DFT results

- MgZnSSe (P63mc): MVS theoretical VBM–CBM gap 3.40 eV
- Ag3Sb11 (Cm): TM theoretical VBM–CBM gap 0.47 eV
- NaTlSeS2 (Cc): DFT-PBEsol theoretical VBM–CBM gap 0.82 eV
- SrC2-II (C2/c): r2SCANh+SOC theoretical VBM–CBM gap 3.29 eV
- InSn (P4/mmm): HSE12s theoretical VBM–CBM gap 0.00 eV [experiment: InSn (phase not stated): band gap = 0 eV (a metal, no gap)]
- ZrSn2S5Se (P3m1), -1.6% biaxial strain in the (0001) plane: GLLB-SC theoretical VBM–CBM gap 1.21 eV
- Ga5Al2SbAs6 (R3m): GW (G0W0 from HSE06) theoretical VBM–CBM gap 0.99 eV
- BaSrCdAs2 (Cmc21): optB88-vdW theoretical VBM–CBM gap 0.52 eV
- ordered SrZr0.5Ti0.5O3 (C2/m), +1.6% biaxial strain in the (001) plane, other dimensions held: rMS-RPBEl theoretical VBM–CBM gap 2.74 eV
- Ba2Cu2HfSe5 (C2/m): SOGGA theoretical VBM–CBM gap 0.00 eV
- ordered In0.5Sc0.5BN2 (I-42m): Hartree-Fock theoretical VBM–CBM gap 10.50 eV
- Sr2Ga2Si2PN5 (P1): DFT-PBEsol theoretical VBM–CBM gap 2.38 eV